Calculated properties

| formula | space group | system | method | result |
|---|---|---|---|---|
| PtAg₅ | P4/mmm | neutral Pt-site vacancy, 24-atom supercell | LDA | near-Fermi-level density of states (DOS, window half-width ≈ 0.4 eV) 0.355 states/eV per atom |
| Ba4ZnAl | P4/mmm | neutral Ar interstitial, 24-atom cell | HSEsol | near-Fermi-level density of states (DOS, window half-width ≈ 0.4 eV) 0.727 states/eV per atom |
| FeCoNiGa | I4̄m2 | Au replacing Co, on 1 of 8 sublattice sites | GGA-PBEsol | near-Fermi-level density of states (DOS, window half-width ≈ 0.4 eV) 0.773 states/eV per atom; degree of spin polarisation around E_F -47.70 %; net spin magnetic moment per cell 31.14 μB; highest spin moment of any atom 2.700 μB |
| RhIn₂S₄ | Imma | Cl replacing S (next to 3 In and 1 Rh), on 1 of 16 sublattice sites | HSE06 | near-Fermi-level density of states (DOS, window half-width ≈ 0.4 eV) 0.179 states/eV per atom |
| Zn3Ga5 | R-3m | Cd substituting for Zn, 1 in 12 | HSE06 | near-Fermi-level density of states (DOS, window half-width ≈ 0.4 eV) 0.316 states/eV per atom |
| CaZrIr₄Si₄ | P4/mmm | - | rev-vdW-DF2 | near-Fermi-level density of states (DOS, window half-width ≈ 0.4 eV) 0.307 states/eV per atom |
| Au₂GaSn₂ | Cmc2₁ | Al replacing Ga, on 1 of 6 sublattice sites | HSEsol | near-Fermi-level density of states (DOS, window half-width ≈ 0.4 eV) 0.227 states/eV per atom |
| IrPt₂Al₃ | I4/mmm | - | rev-vdW-DF2 | near-Fermi-level density of states (DOS, window half-width ≈ 0.4 eV) 0.227 states/eV per atom |
| PtSTe | Pm | Cl replacing S (site 3 of 4), on 1 of 16 sublattice sites | r²SCAN+D3(BJ)+SOC | near-Fermi-level density of states (DOS, window half-width ≈ 0.4 eV) 0.319 states/eV per atom |
| Ba₄PtPdBr₂ | P2/m | neutral Pd-on-Br antisite (site 2 of 2), 32-atom supercell | r²SCAN | near-Fermi-level density of states (DOS, window half-width ≈ 0.4 eV) 0.501 states/eV per atom |
| AuCu₄Sn | F4̄3m | - | GGA-PBEsol | near-Fermi-level density of states (DOS, window half-width ≈ 0.4 eV) 0.372 states/eV per atom |
| NbPdSi | Pnma | - | HSE12 | near-Fermi-level density of states (DOS, window half-width ≈ 0.4 eV) 0.377 states/eV per atom |
| TiGaF₆ | R3̄ | - | BLYP | near-Fermi-level density of states (DOS, window half-width ≈ 0.4 eV) 0.439 states/eV per atom; degree of spin polarisation around E_F 98.19 %; highest spin moment of any atom 0.902 μB |
| Nb₂V₂W₃ | Cm | - | r²SCAN | near-Fermi-level density of states (DOS, window half-width ≈ 0.4 eV) 0.874 states/eV per atom |
| ZrNiAuAl | P6̄m2 | neutral Au-on-Al antisite, 32-atom supercell | HSE06 | near-Fermi-level density of states (DOS, window half-width ≈ 0.4 eV) 0.362 states/eV per atom |
| Ba₂Au₄Zn₃Ga | P4̄m2 | - | mBEEF | near-Fermi-level density of states (DOS, window half-width ≈ 0.4 eV) 0.436 states/eV per atom |